According to r2SCAN+rVV10, KOsBr6 [C2/c] has a calculated energy gap of 0.86 eV.